1. Ba2F2BrI in P4mm, tetragonal, Te_Br, 1 out of 4: r²SCAN+D3(BJ)-ATM total magnetization of the cell 1 μB, maximum atom-resolved spin moment 0.711 μB
2. Cs2PdI2Br4 in I4/mmm, S substituting for Br, 1 in 16: PBEsol total magnetization of the cell 1 μB, maximum atom-resolved spin moment 0.401 μB
3. ordered ZnS0.75Te0.25 in Cm, monoclinic, As_S (site 5 of 6), 1 out of 12: r2SCAN (remark: doubtful) total magnetization of the cell 0.341 μB, maximum atom-resolved spin moment 0.103 μB
4. scandium sesquisulfide in R-3, rhombohedral, neutral v_Sc (site 3 of 3), 30 atoms/cell: PBEsol+SOC (remark: doubtful: the moment doesn't fit the electron count, so bands are partly filled on this k-mesh) total magnetization of the cell 1.266 μB, maximum atom-resolved spin moment 0.140 μB, maximum absolute local orbital moment 0.002 μB